1. pristine TiN(100) against an amorphous SiO2 surface carrying 4.1 OH groups per nm², initial uptake of RuO4 after the inhibitor butyl(dimethylamino)dimethylsilane (100 Pa; a layer with a one-molecule gap in each cell wherever it stays), precursor supplied at 10 Pa: transition-state theory on r2SCAN+rVV10 (no better than guessing on published processes) (remark: this method missed its lab check on sticking probabilities; first steps on ideal surfaces, not a film's selectivity; one patch of a glass that a learned potential made; the slab has a lower form; this approach missed its lab check on selectivity; uptake on SiO2 may be too high; uptake on TiN(100) may be too high) log10(rate on TiN(100) / rate on SiO2) at 150 °C 10.3, log10(rate on TiN(100) / rate on SiO2) at 250 °C 9.0, log10(rate on TiN(100) / rate on SiO2) at 350 °C 8.4